First-principles data

Cl-terminated Ge(001)-(2×1) except at the reaction site, reaction CH3* + H* → CH4(g) (recombinative desorption) at the two atoms of one dimer (Ge-CH3 and Sn-H), 2.56 nm² supercell
functional: transition-state theory on r2SCAN+rVV10
remark: this method missed its lab check on barriers; the surface rearranged as it relaxed
log10 of the rate constant in s⁻¹ at 300 °C: -3.3
log10 of the rate constant in s⁻¹ at 400 °C: -0.9
log10 of the rate constant in s⁻¹ at 500 °C: 1.0

α-cristobalite SiO₂(101) slab with 4.9 single Si–OH groups per square nanometer of surface, reaction Ge-O-H* + ZrCl4 → Ge-O-ZrCl3* + HCl (next cycle's ligand exchange; following O-H* + GeCl4 → O-GeCl3* + HCl and then O-GeCl3* + H2O → O-GeCl2(OH)* + HCl and then O-GeCl2(OH)* + H2O → O-GeCl(OH)2* + HCl and then O-GeCl(OH)2* + H2O → O-Ge(OH)3* + HCl; the grafted Ge is bonded to one O of the surface), cell area 1.63 nm²
functional: transition-state theory on HSE06-D3(BJ)//r2SCAN+rVV10 with a ωB97M-V cluster correction
remark: r2SCAN+rVV10 missed its lab check on barriers; a lower path may exist; the products lie above the transition state
log10 k for the surface reaction of the adsorbed reactant (k in s⁻¹, 100 °C): -0.9
log10 k for the surface reaction of the adsorbed reactant (k in s⁻¹, 200 °C): 2.0
log10 k for the surface reaction of the adsorbed reactant (k in s⁻¹, 300 °C): 3.8
log10 k for the surface reaction of the adsorbed reactant (k in s⁻¹, 400 °C): 5.1

β-Si₃N₄(0001) (NH₂: 6.0/nm², NH: 6.0/nm²), reaction N-Ta(NH2)2(NMe2)2* + NH3 → N-Ta(NH2)3(NMe2)* + HNMe2 (co-reactant's ligand exchange; following N-H* + Ta(NMe2)5 → N-Ta(NMe2)4* + HNMe2 and then N-Ta(NMe2)4* + NH3 → N-Ta(NH2)(NMe2)3* + HNMe2 and then N-Ta(NH2)(NMe2)3* + NH3 → N-Ta(NH2)2(NMe2)2* + HNMe2; the grafted Ta is bonded to one NH of the surface), cell area 1.50 nm²
functional: transition-state theory on rev-vdW-DF2//r2SCAN+rVV10
remark: r2SCAN+rVV10 missed its lab check on barriers
log10 k for the surface reaction of the adsorbed reactant (k in s⁻¹, 300 °C): 5.0
log10 k for the surface reaction of the adsorbed reactant (k in s⁻¹, 400 °C): 6.0

stepped Si(001)-(2×1) (rebonded SB steps, otherwise clean), reaction SiH2CH3* → SiH2* + CH3* (decomposition of an adsorbed fragment; the group's CH3 moves to a surface Si atom that is two bonds from its site, and its Si atom bonds to a surface Si atom that is bonded to its site) at two neighbouring rebonded atoms at a step's foot (Si-SiH2CH3 and Si-H), 4.73 nm² supercell
functional: transition-state theory on rev-vdW-DF2//r2SCAN+rVV10
remark: r2SCAN+rVV10 missed its lab check on barriers; a bare dimer is flat rather than buckled in some state; its electronic state is in doubt; the steps were kept buckled, though a level form with spins is lower in some methods
log10 of the rate constant in s⁻¹ at 400 °C: 4.1
log10 of the rate constant in s⁻¹ at 600 °C: 5.8
log10 of the rate constant in s⁻¹ at 800 °C: 6.9
log10 of the rate constant in s⁻¹ at 1000 °C: 7.7